We ran r2SCAN meta-GGA on AlGa2N3 (space group Imm2) and found that its powder SHG coefficient is 2.67 pm/V, its max. d_SHG (all polarizations parallel) is 3.71 pm/V and its nonlinear optical Miller delta δM is 0.042 pm/V.

We ran r2SCAN meta-GGA on Al2Bi2BaO7 (space group R32) and found that its powder SHG coefficient is 2.91 pm/V, its max. d_SHG (all polarizations parallel) is 4.22 pm/V and its nonlinear optical Miller delta δM is 0.218 pm/V.

We ran r2SCAN meta-GGA on Nb7TaLi8O24 (space group R3) and found that its powder SHG coefficient is 12.6 pm/V, its max. d_SHG (all polarizations parallel) is 22.3 pm/V and its nonlinear optical Miller delta δM is 0.217 pm/V.

We ran r2SCAN meta-GGA on InGaN2 (space group Pmc21) and found that its powder SHG coefficient is 7.23 pm/V, its max. d_SHG (all polarizations parallel) is 13.0 pm/V and its nonlinear optical Miller delta δM is 0.039 pm/V.

When Ag2TeSeS2 (space group Cc) is calculated with r2SCAN meta-GGA, the powder SHG coefficient is 71.0 pm/V, the max. d_SHG (all polarizations parallel) is 141 pm/V and the nonlinear optical Miller delta δM is 0.106 pm/V.

We ran r2SCAN meta-GGA on gamma-tellurium(IV) oxide and found that its powder SHG coefficient is 0.57 pm/V, its max. d_SHG (all polarizations parallel) is 0.78 pm/V and its nonlinear optical Miller delta δM is 0.013 pm/V.